Q: What does DFT-HSE06 give for Mg-W co-doped wurtzite GaN with 6.25% Mg and 2.08% W on the cation sites (unstressed, disorder represented by a single Ga$_{44}$Mg$_{3}$WN$_{48}$ quasirandom cell) (remark: the same calculation in r2SCAN+rVV10 missed its lab check)?
A: The ion-clamped dielectric constant perpendicular to c is 5.14 and the optical dielectric constant along the c-axis is 5.31.

Q: What does DFT-PBEsol give for hexagonal wurtzite AlN having Mg on 12.5% of its cation sites and compensating vacancies on 4.17% of its N sites (unstressed, disorder represented by a single Al$_{42}$Mg$_{6}$N$_{46}$ quasirandom cell) (remark: the same calculation in r2SCAN+rVV10 missed its lab check)?
A: The ion-clamped dielectric constant perpendicular to c is 4.94 and the optical dielectric constant along the c-axis is 5.33.

Q: What does DFT-r2SCAN give for Si-doped wurtzite AlN with Si on 6.25% of cation sites and charge-compensating vacancies on 2.08% of cation sites ((0001) film, +1% epitaxial strain, one Al$_{44}$Si$_{3}$N$_{48}$ SQS supercell) (remark: the same calculation in r2SCAN+rVV10 missed its lab check)?
A: The ion-clamped dielectric constant perpendicular to c is 4.22 and the optical dielectric constant along the c-axis is 4.38.

Task: estimate the r2SCAN+rVV10 result for Ge-doped wurtzite Zn$_{0.67}$Mg$_{0.33}$O with Ge on 2.08% of cation sites and charge-compensating vacancies on 2.08% of cation sites (unstressed, disorder represented by a single Zn$_{30}$Mg$_{16}$GeO$_{48}$ quasirandom cell) (remark: this method missed its lab check).
Answer: ion-clamped dielectric constant perpendicular to c 3.63 and optical dielectric constant along the c-axis 3.69

Task: estimate the r2SCAN+rVV10 result for wurtzite GaN containing 33.3 at.% yttrium relative to total cations ((0001) film, +2% epitaxial strain, one Ga$_{32}$Y$_{16}$N$_{48}$ SQS supercell) (remark: this method missed its lab check).
Answer: ion-clamped dielectric constant perpendicular to c 6.12 and optical dielectric constant along the c-axis 6.09

Q: What does DFT-r2SCAN give for wurtzite AlN with Lu on 50% of the cation sites (stress-free, one quasi-random Al24Lu24N48 cell) (remark: the same calculation in r2SCAN+rVV10 missed its lab check)?
A: The ion-clamped dielectric constant perpendicular to c is 5.27 and the optical dielectric constant along the c-axis is 5.53.

Task: estimate the DFT-PBEsol result for Sr-Si co-doped wurtzite GaN with 8.33% Sr and 8.33% Si on the cation sites (unstressed, disorder represented by a single Ga$_{40}$Sr$_{4}$Si$_{4}$N$_{48}$ quasirandom cell) (remark: the same calculation in r2SCAN+rVV10 missed its lab check).
Answer: ion-clamped dielectric constant perpendicular to c 6.03 and optical dielectric constant along the c-axis 6.23

Task: estimate the DFT-r2SCAN result for wurtzite-structure ZnO with an overall cation-site Mg fraction of 50% and the dopants placed only in every other basal plane (Zn$_{24}$Mg$_{24}$O$_{48}$ supercell, zero stress) (remark: the same calculation in r2SCAN+rVV10 missed its lab check).
Answer: ion-clamped dielectric constant perpendicular to c 3.44 and optical dielectric constant along the c-axis 3.42

Task: estimate the DFT-PBEsol result for Ca-Hf co-doped wurtzite Al$_{0.75}$Sc$_{0.25}$N with 8.33% Ca and 8.33% Hf on the cation sites (unstressed, disorder represented by a single Al$_{28}$Sc$_{12}$Hf$_{4}$Ca$_{4}$N$_{48}$ quasirandom cell) (remark: the same calculation in r2SCAN+rVV10 missed its lab check).
Answer: ion-clamped dielectric constant perpendicular to c 5.60 and optical dielectric constant along the c-axis 5.94

Q: What does DFT-r2SCAN give for Zn-Si co-doped wurtzite Al$_{0.75}$Sc$_{0.25}$N with 2.08% Zn and 2.08% Si on the cation sites (unstressed, disorder represented by a single Al$_{34}$Sc$_{12}$SiZnN$_{48}$ quasirandom cell) (remark: the same calculation in r2SCAN+rVV10 missed its lab check)?
A: The ion-clamped dielectric constant perpendicular to c is 4.81 and the optical dielectric constant along the c-axis is 5.02.

Task: estimate the DFT (LDA) result for wurtzite AlN with Zn on 4.17% of the cation sites and Hf on 4.17% of the cation sites (stress-free, one quasi-random Al44Zn2Hf2N48 cell) (remark: the same calculation in r2SCAN+rVV10 missed its lab check).
Answer: ion-clamped dielectric constant perpendicular to c 4.67 and optical dielectric constant along the c-axis 4.93

Task: estimate the DFT-PBEsol result for Be-Ge co-doped wurtzite AlN with 16.7% Be and 16.7% Ge on the cation sites (unstressed, disorder represented by a single Al$_{32}$Be$_{8}$Ge$_{8}$N$_{48}$ quasirandom cell) (remark: the same calculation in r2SCAN+rVV10 missed its lab check).
Answer: ion-clamped dielectric constant perpendicular to c 4.87 and optical dielectric constant along the c-axis 5.11

Task: estimate the r2SCAN+rVV10 result for Zn-Ta co-doped wurtzite AlN with 33.3% Zn and 16.7% Ta on the cation sites (unstressed, disorder represented by a single Al$_{24}$Zn$_{16}$Ta$_{8}$N$_{48}$ quasirandom cell) (remark: this method missed its lab check).
Answer: ion-clamped dielectric constant perpendicular to c 5.61 and optical dielectric constant along the c-axis 6.07

Q: What does r2SCAN+rVV10 give for wurtzite GaN with In on 33.3% of the cation sites ((0001) film at +1% biaxial strain, one quasi-random Ga32In16N48 cell) (remark: this method missed its lab check)?
A: The ion-clamped dielectric constant perpendicular to c is 6.25 and the optical dielectric constant along the c-axis is 6.37.

Q: What does DFT-r2SCAN give for wz-GaN with Sc on 41.7% of all cation sites, added plane by plane to adjacent (0001) layers (Ga$_{28}$Sc$_{20}$N$_{48}$ supercell, zero stress) (remark: the same calculation in r2SCAN+rVV10 missed its lab check)?
A: The ion-clamped dielectric constant perpendicular to c is 5.90 and the optical dielectric constant along the c-axis is 5.87.

Q: What does DFT (LDA) give for wurtzite AlN with Mg on 16.7% of the cation sites and Hf on 16.7% of the cation sites ((0001) film at +2% biaxial strain, one quasi-random Al32Mg8Hf8N48 cell) (remark: the same calculation in r2SCAN+rVV10 missed its lab check)?
A: The ion-clamped dielectric constant perpendicular to c is 5.17 and the optical dielectric constant along the c-axis is 5.51.